Simulation summary

Task: estimate the r²SCAN+rVV10 shifted to the HSE06 gap result for Rb2HgPdCl6 [I4/mmm].
Answer: static index of refraction (electronic only) 2.17, high-frequency dielectric constant 4.72, refractive index at 589 nm 2.91, long-wavelength refractive-index anisotropy 0.249, birefringence at 589 nm 1.259 and direct absorption edge (α = 1 μm⁻¹) 2.16 eV

Task: estimate the r²SCAN+rVV10 shifted to the HSE06 gap result for Rb2Cd2Te2Se [C2/m].
Answer: static index of refraction (electronic only) 2.35, high-frequency dielectric constant 5.51, refractive index at 589 nm 2.62, long-wavelength refractive-index anisotropy 0.097, birefringence at 589 nm 0.208 and direct absorption edge (α = 1 μm⁻¹) 2.36 eV

Task: estimate the r²SCAN+rVV10 shifted to the HSE06 gap result for ordered Ba0.25Ca0.75Br2 [#166].
Answer: static index of refraction (electronic only) 1.76, high-frequency dielectric constant 3.10, refractive index at 589 nm 1.79, long-wavelength refractive-index anisotropy 0.036, birefringence at 589 nm 0.038 and Abbe value 35

Task: estimate the r²SCAN shifted to the HSE06 gap result for AgPaV2O8 [#164].
Answer: static index of refraction (electronic only) 2.02, high-frequency dielectric constant 4.09, refractive index at 589 nm 2.09, long-wavelength refractive-index anisotropy 0.103, birefringence at 589 nm 0.099 and Abbe value 22

Task: estimate the r²SCAN+rVV10 shifted to the HSE06 gap result for elpasolite Cs2NaLuCl6 [#225].
Answer: static index of refraction (electronic only) 1.69, high-frequency dielectric constant 2.84, refractive index at 589 nm 1.71, Abbe value 48, direct absorption edge (α = 1 μm⁻¹) 7.01 eV and theoretical offset of the absorption onset above the band gap 0.12 eV

Task: estimate the r²SCAN shifted to the HSE06 gap result for CsRb2CdF5 [Immm].
Answer: static index of refraction (electronic only) 1.48, high-frequency dielectric constant 2.19, refractive index at 589 nm 1.49, long-wavelength refractive-index anisotropy 0.007, birefringence at 589 nm 0.008 and Abbe value 80

Task: estimate the r²SCAN+rVV10 shifted to the HSE06 gap result for BaMg2As2 [#62].
Answer: static index of refraction (electronic only) 2.86, high-frequency dielectric constant 8.19, refractive index at 589 nm 3.33, long-wavelength refractive-index anisotropy 0.088, birefringence at 589 nm 0.064 and direct absorption edge (α = 1 μm⁻¹) 2.22 eV

Task: estimate the r²SCAN+rVV10 shifted to the HSE06 gap result for AgPSe2 [#19].
Answer: static index of refraction (electronic only) 2.79, high-frequency dielectric constant 7.80, refractive index at 589 nm 3.23, long-wavelength refractive-index anisotropy 0.271, birefringence at 589 nm 0.500 and direct absorption edge (α = 1 μm⁻¹) 2.26 eV